Q: What does r²SCAN give for Pb3Hg4STe6 (space group R3m, no. 160) (at the lattice parameters of Cd3Hg4STe6)?
A: The mean distance to the nearest neighbour is 2.787 Å and the mean distance from the Pb site to its 4 nearest neighbours is 2.967 Å.

Task: estimate the PBEsol result for Cr3Fe3Ge2 (space group R32, no. 155).
Answer: density of states within about 0.2 eV of the Fermi level 1.185 states/eV per atom, spin polarisation near the Fermi level 5.08 % and largest spin moment on one atom 0.960 μB

Task: estimate the optPBE-vdW result for Ba2Zn7Ge (space group P-4m2, no. 115).
Answer: volume 23 Å³ per atom

Q: What does r²SCAN give for Hf3Au5 (space group P4/mmm)?
A: The lattice constant a is 3.517 Å, the lattice constant c is 11.99 Å, the density is 17.02 g/cm³ and the mean distance to the nearest neighbour is 2.884 Å.

Q: What does SOGGA give for Sr5Se4Te (space group I4/m, no. 87)?
A: The elastic Debye temperature is 252.7 K.

Task: estimate the PBEsol+DMFT result for V8Cd (space group I4/mmm).
Answer: largest lasting moment of a d shell in the paramagnet 0.313 μB, largest instantaneous moment of a d shell 1.951 μB and mass enhancement of the quasiparticles 1.339

Task: estimate the PBEsol+SOC result for Ba2MnO3 (space group P-3m1, no. 164).
Answer: largest spin moment on one atom 4.445 μB and largest orbital moment on one atom, in size 0.001 μB

Task: estimate the HISS result for Cr2SnC (space group R3m, no. 160).
Answer: computed band gap 0.0 eV

Q: What does N12 give for Ag5Cu3 (space group P2/m, no. 10)?
A: The volume is 15 Å³ per atom.

Task: estimate the HSE06 result for Cs2InCl5 (space group P4/mmm, no. 123).
Answer: lattice constant a 7.572 Å, lattice constant c 5.208 Å, density 3.103 g/cm³, mean distance to the nearest neighbour 2.816 Å, shortest distance from In to its first shell of neighbours 2.489 Å and longest distance from In to its first shell of neighbours 2.604 Å

Q: What does PBEsol give for HgMg4SSe4 (space group R3m, no. 160)?
A: The formation energy is -1.0 eV per atom.

Task: estimate the PET-MAD-S 1.6 (machine-learned potential) result for Zr5Si2C3 (space group R-3m) (on the lattice of Zr5Ga2C3).
Answer: shear modulus (Hill average) 96.76 GPa, Young's modulus (Hill average) 233.9 GPa, elastic constant C11 256.3 GPa, elastic constant C12 74.75 GPa, elastic constant C13 73.74 GPa and elastic constant C33 247.6 GPa